With DFT (r2SCAN), we obtain for a neutral vacant carbon site (site 1 of 8) in ordered Ta0.75Nb0.25SiC2 [P3m1] (calculated in a cell of 48 atoms) a density of states within about 0.4 eV of the Fermi level of 0.254 states/eV per atom.
With DFT (PBE), we obtain for Sc substituting for Ti (site 1 of 2) in Ti4Si3Ge [Cmmm] (25% Sc) a density of states within about 0.4 eV of the Fermi level of 0.719 states/eV per atom.
With DFT (r2SCAN), we obtain for tin on the tungsten site in VWN2 [Pmm2] (dopant: Sn, 25%) (remark: doubtful: the average over energy may be far from the value at the Fermi level itself, and can even change the other way) a density of states within about 0.4 eV of the Fermi level of 0.374 states/eV per atom.
With r2SCAN+SOC, we obtain for a neutral vacant tungsten site (site 2 of 3) in TaW3GeSi7 [Cm] (calculated in a cell of 36 atoms) a density of states within about 0.4 eV of the Fermi level of 0.216 states/eV per atom.
With SCAN, we obtain for tantalum on the strontium site in C15 SrPt2 (1 out of 8) a density of states within about 0.4 eV of the Fermi level of 0.548 states/eV per atom.
With DFT-LDA, we obtain for a neutral O interstitial in Ge3Si2C [P3m1] (24-atom cell) a density of states within about 0.4 eV of the Fermi level of 0.104 states/eV per atom.
Calculations on white tin (Sn) with BLYP yield a density of states within about 0.4 eV of the Fermi level of 0.575 states/eV per atom.
Calculations on the (11-20) facet of nickeline (NiAs) (7.2 Å thick layer) with DFT-LDA yield a density of states within about 0.4 eV of the Fermi level of 0.603 states/eV per atom.
With DFT (r2SCAN), we obtain for L11 NiCu [R-3m] a density of states within about 0.4 eV of the Fermi level of 1.055 states/eV per atom.
With DFT (PBEsol), we obtain for boron on the carbon site (site 2 of 3) in ordered Ta0.8Nb0.2C [R-3m] (dopant: B, 6.67%) a density of states within about 0.4 eV of the Fermi level of 0.332 states/eV per atom.
With DFT (PBE), we obtain for TiWN [P3m1] a density of states within about 0.4 eV of the Fermi level of 0.459 states/eV per atom.
With DFT (PBEsol), we obtain for Hf5CN4 [I4/m] a density of states within about 0.4 eV of the Fermi level of 0.275 states/eV per atom.
With DFT (PBEsol), we obtain for Zr6C5N [P-3m1] a density of states within about 0.4 eV of the Fermi level of 0.181 states/eV per atom.
With DFT (PBEsol), we obtain for ordered Zr0.5Ti0.5W6 [Cmmm] a density of states within about 0.4 eV of the Fermi level of 0.579 states/eV per atom and an energy of mixing from TiW6 and ZrW6 in the Fmmm structure of 1.346 meV/atom.
Calculations on Pt3TeSe5 [P3m1] with DFT-LDA yield a density of states within about 0.4 eV of the Fermi level of 0.327 states/eV per atom.
With DFT (r2SCAN), we obtain for a neutral vacant gallium site in AuCu3-type LuGa3 (calculated in a cell of 32 atoms) (remark: doubtful) a density of states within about 0.4 eV of the Fermi level of 0.346 states/eV per atom.
Calculations on ordered WReS2Te0.5Se1.5 [Pm] with r2SCAN+rVV10 yield a density of states within about 0.4 eV of the Fermi level of 0.371 states/eV per atom.
With LAK, we obtain for RuPd2Bi3 [R-3c] a density of states within about 0.4 eV of the Fermi level of 0.565 states/eV per atom.
Calculations on copper on the silver site (14-fold site) in Mg3Ag4In [R-3m] (1 out of 16) with DFT (PBE) yield a density of states within about 0.4 eV of the Fermi level of 0.254 states/eV per atom.
Calculations on a neutral hydrogen interstitial in face-centered cubic Pt (calculated in a cell of 27 atoms) with MS2 yield a density of states within about 0.4 eV of the Fermi level of 1.448 states/eV per atom.
With DFT (PBE), we obtain for HfZrCSe [R3m] (at a (0001) biaxial strain of -2.4%) a density of states within about 0.4 eV of the Fermi level of 0.312 states/eV per atom.
With DFT (PBE), we obtain for a neutral vacant carbon site (site 2 of 2) in TaC [P6_3mc] (calculated in a cell of 32 atoms) a density of states within about 0.4 eV of the Fermi level of 0.436 states/eV per atom.
Calculations on the (100) surface of VO2(B) [C2/m] (11.5 Å film) with DFT (PBEsol) yield a density of states within about 0.4 eV of the Fermi level of 0.400 states/eV per atom, a spin polarisation near the Fermi level of 81.57 % and a largest spin moment on one atom of 1.370 μB.
With PBE+D3, we obtain for arsenic on the bismuth site (site 1 of 2) in Bi3Se4 [R-3m] (1 out of 12) a density of states within about 0.4 eV of the Fermi level of 0.335 states/eV per atom.
With DFT (PBEsol), we obtain for a neutral vacant tin site in Nb2CSn MAX phase (calculated in a cell of 32 atoms) a density of states within about 0.4 eV of the Fermi level of 0.510 states/eV per atom.
With DFT (PBE), we obtain for arsenic on the silicon site (next to 5 Si and 5 W) in TaW3Si8 [Fmmm] (1 out of 16) a density of states within about 0.4 eV of the Fermi level of 0.221 states/eV per atom.
Calculations on O substituting for B in LuNi2B2C [I4/mmm] (1 in 10) with DFT (PBEsol) yield a density of states within about 0.4 eV of the Fermi level of 0.360 states/eV per atom.
Calculations on a neutral B interstitial in RuB2 [Pmmn] (24-atom cell) with AM05 yield a density of states within about 0.4 eV of the Fermi level of 0.282 states/eV per atom.
Calculations on La7RuPdTe2 [Cm] with DFT-LDA (remark: doubtful: the average over energy may be far from the value at the Fermi level itself, and can even change the other way) yield a density of states within about 0.4 eV of the Fermi level of 1.037 states/eV per atom.
Calculations on a two-dimensional structure of ordered Zr0.5Ti0.5Se2 (biaxial strain ε_∥ = +0.5%) with DFT (PBEsol) (remark: doubtful) yield a density of states within about 0.4 eV of the Fermi level of 0.202 states/eV per atom.
With DFT (r2SCAN), we obtain for AlNbCSi [R3m] a density of states within about 0.4 eV of the Fermi level of 0.275 states/eV per atom.
Calculations on antimony on the molybdenum site in MoTaTe4 [P-6m2] (1 out of 4) with DFT-LDA (remark: doubtful: the cells may differ in a second way, such as a distortion that only some of them made, so their differences needn't come from the stated change) yield a density of states within about 0.4 eV of the Fermi level of 0.642 states/eV per atom.